Computed values

crystal	symmetry	case	method	remark	result
AlGaN2	P3m1	neutral Ga vacancy defect (site 2 of 2), 32-atom simulation cell	HSEsol	-	computed HOMO-LUMO gap 0.826 eV; net magnetic moment of the simulation cell (spin only) 3 μ_B; largest atomic spin magnetic moment 0.509 μ_B
C (carbon)	-	substitutional N dopant in a sheet, 1/32 substitution	r2SCAN+D3(BJ)	doubtful: the moment doesn't fit the electron count, so bands are partly filled on this k-mesh	computed HOMO-LUMO gap 0.000 eV
MgSe2Sr	R-3m	neutral Se vacancy defect, biaxial ε∥ = -1.5% in (0001) ({111} in cubic indices), 28 atoms/cell	PBEsol	-	computed HOMO-LUMO gap 0.602 eV
SnSi5	P3m1	-	LDA	-	computed HOMO-LUMO gap 0.081 eV
SnSi3	P-4m2	Bi substituting for Sn, 1 in 8	LDA	-	computed HOMO-LUMO gap 0.000 eV
Se4SnZr	-	neutral Se vacancy defect (next to 2 Sn and 1 Zr) in a sheet, 36-atom simulation cell	PW91	-	computed HOMO-LUMO gap 0.000 eV
GeSi	Pmma	neutral antisite Si on the Ge sublattice, 32-atom simulation cell	GFN1-xTB (tight binding)	-	computed HOMO-LUMO gap 0.037 eV
Mg3S4Zn	Pm-3m	Al substitutional on Zn, 1/4 substitution	PBEsol+D3(BJ)	-	computed HOMO-LUMO gap 0.000 eV
In2GaP2Sb	P3m1	neutral P vacancy (next to 1 Ga and 3 In), 24-atom cell	PBE+D3(BJ)	doubtful: the moment doesn't fit the electron count, so bands are partly filled on this k-mesh	computed HOMO-LUMO gap 0.000 eV
Ge5Si9	R3m	Sn substitutional on Ge (site 4 of 5), 1/15 substitution	r²SCAN	-	computed HOMO-LUMO gap 0.445 eV
Al4As2InP3	R3m	neutral antisite Al on the P sublattice (next to 3 Al and 1 In), 40-atom simulation cell	HSE06	-	computed HOMO-LUMO gap 0.000 eV
Al2In4P3Sb3	P3m1	neutral P vacancy defect (site 2 of 3), 36-atom simulation cell	WC	-	computed HOMO-LUMO gap 0.000 eV
Ge (germanium)	-	neutral Ge interstitial, 32-atom simulation cell	PBE	doubtful: the moment doesn't fit the electron count, so bands are partly filled on this k-mesh	computed HOMO-LUMO gap 0.000 eV
PbSe2Sn	P1	-	PBEsol	-	computed HOMO-LUMO gap 0.021 eV
Bi2Sb2Se3Te3	P-1	-	BLYP+D3(BJ)	-	computed HOMO-LUMO gap 0.074 eV
S3SeTeZn5	Imm2	neutral Zn vacancy defect (site 2 of 5), 30-atom simulation cell	mBJ	-	computed HOMO-LUMO gap 0.940 eV
SeS2 (selenium disulfide)	C2	neutral Se interstitial, 24-atom simulation cell	HSE06@PBE	-	computed HOMO-LUMO gap 2.061 eV
InGaZnO4 (IGZO)	R3m	neutral O vacancy defect (next to 1 Ga and 3 In), 28-atom simulation cell	HSE06@PBE	-	computed HOMO-LUMO gap 0.981 eV
Sc2InAl2N5	R-3m	Mg substituting for Sc, 25% Mg	vdW-DF-C09	-	computed HOMO-LUMO gap 0.000 eV
AlGa5N3P3	P3m1	-	r2SCAN0	-	computed HOMO-LUMO gap 0.000 eV
O3Pb2Zn	P4mm	Tl substitutional on Pb (site 1 of 4), dopant: Tl, 25%	LDA	-	computed HOMO-LUMO gap 0.000 eV
SnPb3SSe2Te	Pmmm	neutral Pb-on-S antisite, 32-atom cell	PBE	-	computed HOMO-LUMO gap 0.000 eV
Ge3Si3Sn2	Cm	As substitutional on Sn (next to 2 Ge, 1 Si and 1 Sn), dopant: As, 25%	PBEsol	-	computed HOMO-LUMO gap 0.000 eV
In8SSe6Te	Cm	neutral Te interstitial, 32-atom simulation cell	PBE+D3	-	computed HOMO-LUMO gap 0.141 eV
B2GaP3	P21	Ge substitutional on Ga, 1/4 substitution	PBE	-	computed HOMO-LUMO gap 0.000 eV
GaInPSb	P3m1	-	HSE06@PBE	doubtful: the step to a band edge, which was taken from another method's bands, may not hold here	computed HOMO-LUMO gap 0.000 eV
MoS2Te2W	P-6m2	neutral antisite Mo on the W sublattice, 24-atom simulation cell	PBE+D3(BJ)	-	computed HOMO-LUMO gap 0.000 eV
In4N3P	P-43m	neutral P interstitial, 32-atom cell	LDA	-	computed HOMO-LUMO gap 0.000 eV
GaInSe2	P-6m2	Pb substitutional on In, dopant: Pb, 12.5%	HSE06	-	computed HOMO-LUMO gap 0.000 eV
AsIn2P	P-4m2	Pb substitutional on In, dopant: Pb, 25%	PBE	-	computed HOMO-LUMO gap 0.000 eV